With r²SCAN+rVV10, we obtain for Cu₂CdSiTeSe₃ (Cm) a bulk modulus B0 of 66 GPa.

Calculations on NaLiPdH₆ (F4̄3m) with r²SCAN+rVV10 yield a bulk modulus B0 of 31 GPa.

Calculations on Cs₆CdIn₆Sn₆ (R3̄) with r2SCAN yield a bulk modulus B0 of 14 GPa.

With r²SCAN+U, we obtain for Be₁₈Al₃CrO₂₄ (P3̄1m) a bulk modulus B0 of 213 GPa.

Calculations on CsRbCdSnTe₄ (Fdd2) with r²SCAN+rVV10 yield a bulk modulus B0 of 14 GPa.

Calculations on PaAl₂Ge (P4/mmm) with r2SCAN yield a bulk modulus B0 of 104 GPa.

With r²SCAN+rVV10, we obtain for Zr₃Sn (Pm3̄m) a bulk modulus B0 of 108 GPa.

Calculations on LiAgV₂Te₃ (P6₃mc) with r2SCAN yield a bulk modulus B0 of 57 GPa.

Calculations on KNaHF (R3m) with r2SCAN yield a bulk modulus B0 of 28 GPa.

With r2SCAN, we obtain for triclinic tungsten trioxide a bulk modulus B0 of 42 GPa. Measurements on WO3 (P21/c) find a bulk modulus of 27 GPa.

With r2SCAN, we obtain for α-quartz SiO2 (P3121) a bulk modulus B0 of 38 GPa. As measured, it has a bulk modulus of 37 GPa (quartz, adiabatic).

Calculations on TlAgZn2As2Se4S2 (I222) with r2SCAN yield a bulk modulus B0 of 32 GPa.

Calculations on CsMo3O9 (P6/mmm) with r²SCAN+rVV10 yield a bulk modulus B0 of 183 GPa.

Calculations on BiIn₂S₄ (P4/nnc) with r²SCAN+rVV10 yield a bulk modulus B0 of 23 GPa.

With r2SCAN, we obtain for Gd2S3-type yttrium oxide a bulk modulus B0 of 156 GPa. In the lab, Y2O3 (Ia-3) shows a bulk modulus of 145 GPa.

With PBEsol, we obtain for Ta₂O₃F₃ (I2₁3) a bulk modulus B0 of 133 GPa.